Simulation summary

CuCoTi2 (P21/m) | LDA | mean atomic volume 13 Å^3/atom